DFT results

r2SCAN gives Ca2Mg3CdNiS7 (space group R-3m, No. 166) a bulk modulus of 77 GPa.
PBEsol predicts that Sc2WMn6 (space group I4_1/amd, No. 141) has a bulk modulus of 211 GPa.
r2SCAN gives β-cadmium monouranate (no spin) a bulk modulus of 133 GPa.
r2SCAN gives Fe6Co2Al (space group P-3m1, No. 164) a bulk modulus of 173 GPa.
r2SCAN+rVV10 predicts that MgBeSi2N4 (space group I-4, No. 82) has a bulk modulus of 211 GPa.
r2SCAN gives BaRuF5 (space group P2_1/c, No. 14) a bulk modulus of 57 GPa.
PBEsol gives Ti4Mn4N (space group R-3m, No. 166) a bulk modulus of 209 GPa.
r2SCAN predicts that Mg2NbN3 (space group Ama2, No. 40) has a bulk modulus of 108 GPa.
r2SCAN predicts that NbWMn4 (space group P6_3mc, No. 186) has a bulk modulus of 120 GPa.
r2SCAN+rVV10 predicts that MgSb4Te4 (space group P-3m1, No. 164) has a bulk modulus of 34 GPa.
r2SCAN gives Mn3SnC (space group Pm-3m, No. 221) a bulk modulus of 94 GPa.
r2SCAN gives LiCo2Si (space group Fm-3m) a bulk modulus of 193 GPa.
r2SCAN gives NaCa6Mn7Te14 (space group P-3, No. 147) a bulk modulus of 46 GPa.
PBEsol gives HoIr3B (space group Pm-3m, No. 221) a bulk modulus of 246 GPa.
r2SCAN predicts that Mo4Fe3Si5 (space group Amm2, No. 38) (no spin) has a bulk modulus of 268 GPa.
r2SCAN predicts that FeCoRu2As8 (space group P2/m, No. 10) has a bulk modulus of 149 GPa.